First-principles data

r2SCAN+rVV10 run on methyl-functionalized amorphous SiO₂ (model of SiOCH) with 2.8 Si-CH₃/nm² and 1.4 OH/nm², reaction OH* + aniline → NHPh* + H2O, 1.45 nm² supercell (remark: not checked against measurements; one patch of a glass that a learned potential made; the slab may have a lower form) finished: reaction energy from the separated reactants to the adsorbed products = -0.21 eV, reaction energy including product desorption, relative to the separated reactants = 0.24 eV, desorption energy E_des of the gas-phase product = 0.45 eV
RPBE//rev-vdW-DF2 run on the reaction MoO2F2* + BH2* → MoO2F* + BH2F* on Mo(110) (remark: this method puts whole depositions too far uphill) finished: surface reaction energy ΔE, each adsorbate in its own cell = 0.03 eV
RPBE//rev-vdW-DF2 run on NO* + * → N* + O* on Ir(211), with * a surface site (remark: not checked against measurements) finished: surface reaction energy ΔE, each adsorbate in its own cell = -1.03 eV
r2SCAN+rVV10//rev-vdW-DF2 run on the reaction tmm* + O* → CH2C(CH)CH2* + OH* on Ru(10-15), tmm: trimethylenemethane (remark: not checked against measurements) finished: surface reaction energy ΔE, each adsorbate in its own cell = 0.01 eV
rev-vdW-DF2//r2SCAN+rVV10 run on bare W(110), reaction Si2Cl6 → Si(SiCl3)Cl2* + Cl* at a full inhibitor layer of (dimethylamino)trimethylsilane (bound by SiMe3(NMe2) → SiC5H14N* + ½ H2; 2.0 per nm²), less one molecule per cell,, 1.48 nm² cell (remark: not checked against measurements; other bonds change too) finished: reaction energy from the separated reactants to the adsorbed products = -5.86 eV
r2SCAN+rVV10//rev-vdW-DF2 run on surface reaction SiHF_ads → SiF_ads + H_ads on single-crystal Rh(111) (remark: not checked against measurements; the slab's lower magnetic state isn't used) finished: surface reaction energy ΔE, each adsorbate in its own cell = -1.04 eV
optB88-vdW//r2SCAN+rVV10 run on clean copper (111) surface, reaction HfCp(NMe2)3 → C11H22HfN3* + H* (by C-H scission; HfCp(NMe2)3 = (cyclopentadienyl)tris(dimethylamido)hafnium) at a full inhibitor layer of butylamine (bound by BuNH2 → C4H10N* + ½ H2; 6.1 per nm²), less one molecule per cell,, 1.48 nm² supercell (remark: not checked against measurements; a product has no bond to the surface, and might desorb; a surface atom is drawn up, over an unknown barrier) finished: reaction energy from the separated reactants to the adsorbed products = 1.10 eV
optB88-vdW//rev-vdW-DF2 run on reaction Al(CH3)3* → Al(CH3)2* + CH3* on Al/Ni-terminated NiAl(110) precovered with 8.5 CO per nm², surface cell area 0.94 nm² (remark: this method puts whole depositions too far uphill; it may split as it lands) finished: surface reaction energy ΔE, each adsorbate in its own cell = -0.12 eV